Sc2Sn5Ge (space group Amm2); r2SCAN; D(E) averaged from about 0.4 eV below to about 0.4 eV above E<sub>F</sub> 0.397 states/eV per atom
Mo<sub>9</sub>Pt<sub>2</sub>Ag (space group P2/m, #10), Nb at the Mo position (site 2 of 4), 1/18 substitution; r2SCAN; D(E) averaged from about 0.4 eV below to about 0.4 eV above E<sub>F</sub> 0.773 states/eV per atom